{"formula": "PdP2", "sg": "C2/c", "case": "-0.8% uniaxial strain along [001]", "xc": "PBEsol+DMFT", "largest lasting moment of a d shell in the paramagnet [μB]": 0.015, "largest instantaneous moment of a d shell [μB]": 0.770}
{"formula": "VS2", "sg": "R3m", "case": "-3.6% uniaxial strain along [1-100], other dimensions held", "xc": "PBEsol+DMFT", "largest lasting moment of a d shell in the paramagnet [μB]": 0.413, "largest instantaneous moment of a d shell [μB]": 1.796, "mass enhancement of the quasiparticles": 1.414}